Simulation summary

O vacancy with added H near the amorphous Al2O3/amorphous InGaZnO4 interface, distance from interface 2 into the amorphous Al2O3: 1.4 Å by HSE06 (remark: one site in one model; a nearby site is lower; a lower state of another sort isn't counted; a lower structure may be missing; the passivant doesn't stay bonded at the defect; includes a wider rearrangement of the stack; its depth differs with its charge; not checked against measurements) => E_b(H) referenced to H interstitial 5.2 Å inside a-Al2O3, bound > 0, E_F = E_V of a-InGaZnO4 -0.26 eV, binding energy (positive if bound) relative to interstitial H 5.2 Å into the amorphous Al2O3, Fermi level at mid-gap of amorphous InGaZnO4 -0.26 eV, E_b(H) referenced to H interstitial 5.2 Å inside a-Al2O3, bound > 0, E_F = E_C of a-InGaZnO4 -0.26 eV